Calculated properties

MACE-MPA-0 (machine-learned potential) run on Zr2Al (space group I4/mcm) finished: volume = 20.9 Å³ per atom
LDA run on SnPbSi2CGe3 (space group Cm) finished: volume = 20.9 Å³ per atom
r²SCAN run on NiCu3 (space group Pmmm) finished: volume = 11.1 Å³ per atom
LDA run on SbAsV2O8 (space group P2) finished: volume = 14.5 Å³ per atom
PBEsol run on Zn2Hg3Te5 (space group I-4m2) finished: volume = 31.7 Å³ per atom
r²SCAN run on SnPtS3Se (space group C2/m) finished: volume = 23.0 Å³ per atom
r²SCAN run on KMg4SbBi2 (space group P4/mmm) finished: volume = 31.5 Å³ per atom
HSEsol run on Cd2HgSe3 (space group Cc), +0.75% biaxial strain in the (001) plane finished: volume = 28.3 Å³ per atom
r²SCAN run on TaMo4 (space group I4/m) finished: volume = 16.0 Å³ per atom
r²SCAN run on LiTaIrAl (space group F-43m), at 4 GPa finished: volume = 14.1 Å³ per atom
HSE06 run on La3LuO6 (space group P3m1), at 5 GPa finished: volume = 14.9 Å³ per atom
r2SCAN+SOC run on magnesium hexafluorostannate (space group R-3) finished: volume = 11.4 Å³ per atom
AM05 run on Ga3AlN3As (space group P3m1) finished: volume = 13.4 Å³ per atom
HSE06 run on Sc3HfZr2Ni6 (space group C2/m) finished: volume = 16.0 Å³ per atom
PBEsol run on Hf2N2Se (space group P63/mmc) finished: volume = 14.6 Å³ per atom
r²SCAN run on Ge3Sn6C (space group R3m), at 6 GPa finished: volume = 25.2 Å³ per atom